Computed values

Calculations on the gas-phase reaction SiH4 + HF → SiH3F + H2 with r²SCAN-D4//PBE0-D3(BJ) yield a reaction enthalpy at 298 K of -114.2 kJ/mol.
Calculations on the gas-phase reaction SiH3(OSiH3) → SiH2 + SiH3(OH) with CCSD(T)//PBE0-D3(BJ) (remark: not checked against measurements) yield a reaction enthalpy at 298 K of 327.5 kJ/mol.
Calculations on the gas-phase reaction HfCpCl3 + SiF(OSiH3)3 → HfCl3F + Si(OSiH3)3(cyclo[CHCHCHCHCH]) (second reactant: a molecular model of a fluoride; surface modeled: silica) with PBE0-D3(BJ)//ωB97X-D3(BJ) (remark: not checked against measurements) yield a reaction enthalpy at 298 K of 111.8 kJ/mol.
Calculations on the gas-phase reaction GeCl4 + H2O → GeCl3(OH) + HCl with PBE0-D3(BJ) (remark: not checked against measurements) yield a reaction enthalpy at 298 K of 29.0 kJ/mol and a reaction entropy at 298 K and 1 bar of 21 J/(mol K).
Calculations on the gas-phase reaction OCHNCO → NHCO + CO with r²SCAN+rVV10//PBE0-D3(BJ) (remark: not checked against measurements) yield a reaction enthalpy at 298 K of 30.3 kJ/mol.
With CCSD(T)//ωB97X-D3(BJ), we obtain for Ta(CH3)3Cl2 + Si2H6 → TaH(CH3)3Cl + SiH3SiH2Cl (gas-phase ligand exchange) (remark: not checked against measurements) a reaction enthalpy at 298 K of 100.7 kJ/mol.
Calculations on the gas-phase reaction SiH2Me2 + H2O → SiH2Me(OH) + CH4 with ωB97M(2)//PBE0-D3(BJ) yield a reaction enthalpy at 298 K of -94.7 kJ/mol.
Calculations on the gas-phase reaction Ru(C2H5)Cp(CO)2 + cyclo[OSiH2OSiH2OSiH2] → Ru(OSiH2OSiH2OSiH2CH2CH3)Cp(CO)2 (second reactant: a molecular model of a siloxane ring of three Si; surface modeled: silica) with PBE0-D3(BJ)//ωB97X-D3(BJ) (remark: not checked against measurements) yield a reaction enthalpy at 298 K of 69.8 kJ/mol.
Calculations on TiCl4 + Si2H6 → TiHCl3 + SiH3SiH2Cl (gas-phase ligand exchange) with CCSD(T)//ωB97X-D3(BJ) (remark: not checked against measurements) yield a reaction enthalpy at 298 K of 89.5 kJ/mol.
Calculations on the gas-phase reaction AlH2F → AlH2 + F with rev-vdW-DF2//PBE0-D3(BJ) (remark: not checked against measurements) yield a reaction enthalpy at 298 K of 667.2 kJ/mol.
With PBE0-D3(BJ), we obtain for the gas-phase reaction SiH2Cl2 + H2O → SiHCl2(OH) + H2 a reaction enthalpy at 298 K of -92.0 kJ/mol and a reaction entropy at 298 K and 1 bar of -24 J/(mol K).
Calculations on the gas-phase reaction Ir(acac)(CO)2 → Ir(CO)2 + acac (acac: acetylacetonate) with ωB97M-V//PBE0-D3(BJ) in PySCF (remark: not checked against measurements; spin-orbit coupling is treated only roughly) yield a reaction enthalpy at 298 K of 410.3 kJ/mol.